DFT results

Ag$_2$Cl$_6$RbY (space group R-3, No. 148) / HSE06 / computed E$_g$: 4.7 eV
K2Na2Cd4BiAs3 (space group I4mm) / PET-OMat-S (machine-learned potential) / polycrystalline shear wave velocity: 1.451 km s⁻¹ / Debye temperature from elastic constants: 157.7 K
HgMgS$_2$ (space group Cm, No. 8) / PBEsol / bulk modulus K: 58 GPa
Heusler InMnPd$_2$, +1.5% biaxial strain parallel to (001), zero out-of-plane strain / MACE-MPA-0 (machine-learned potential) / strain energy per atom: 5.252 meV atom⁻¹ / mean biaxial stress (tension positive): 3.279 GPa
LaNaSe$_4$Sr$_2$ (space group P2/m, No. 10) / PET-OMAD-S (machine-learned potential) / polycrystalline shear modulus in the Voigt-Reuss-Hill approximation: 20.80 GPa / Young's modulus (Voigt–Reuss–Hill average): 52.97 GPa / Poisson's ratio ν$_H$ in the Hill approximation: 0.273 / longitudinal wave speed c$_L$ in a polycrystal: 3.765 km s⁻¹ / polycrystalline shear wave velocity: 2.103 km s⁻¹ / Debye temperature from elastic constants: 227.4 K
HgO$_3$Zn$_2$ (space group R-3m, No. 166) / PBEsol / polycrystalline shear modulus in the Voigt-Reuss-Hill approximation: 22.49 GPa / Young's modulus (Voigt–Reuss–Hill average): 64.03 GPa / elastic stiffness constant C$_{11}$: 180.0 GPa / elastic stiffness constant C$_{12}$: 98.16 GPa / elastic stiffness constant C$_{13}$: 100.0 GPa / elastic stiffness constant C$_{33}$: 361.0 GPa
MgCdZnMoO6 (space group R3) / r²SCAN+D3(BJ)-ATM / computed E$_g$: 2.3 eV
Ag$_2$GeSe$_4$Si (space group Fmm2, No. 42) / rMS-RPBEl / computed E$_g$: 0.7 eV
Hg$_3$Te$_5$Zn$_2$ (space group I-4m2, No. 119) / LDA / heat of formation: -0.2 eV atom⁻¹
AuPt$_5$ (space group Cmmm, No. 65) / LDA (remark: doubtful: it includes the strain energy of another functional's geometry) / heat of formation: 0.1 eV atom⁻¹
BaCa$_2$S$_3$ (space group Immm, No. 71) / PBEsol / lowest Γ-point phonon frequency excluding acoustic modes (imaginary reported as negative): -64.06 cm⁻¹ / relative permittivity ε$_r$ (electronic contribution, averaged over directions): 5.020 / n$_{avg}$ (long-wavelength limit, mean over directions): 2.241
CoGe$_2$IrLa (space group I-4m2, No. 119) / PBEsol / density of states within about 0.2 eV of the Fermi energy: 0.544 states/eV per atom / polycrystalline shear modulus in the Voigt-Reuss-Hill approximation: 75.47 GPa / Young's modulus (Voigt–Reuss–Hill average): 190.9 GPa / elastic stiffness constant C$_{11}$: 226.6 GPa / elastic stiffness constant C$_{12}$: 96.22 GPa / elastic stiffness constant C$_{13}$: 98.41 GPa